Simulation summary

hexagonal hafnium diboride (HfB2) (space group P6/mmm), migration of the hydrogen interstitial, tunneling neglected, direction not specified by r²SCAN + harmonic transition-state theory (remark: not checked against measurements) => ratio of deuterium's diffusivity to hydrogen's (100 °C) 0.69, ratio of deuterium's diffusivity to hydrogen's (400 °C) 0.72, ratio of deuterium's diffusivity to hydrogen's (800 °C) 0.72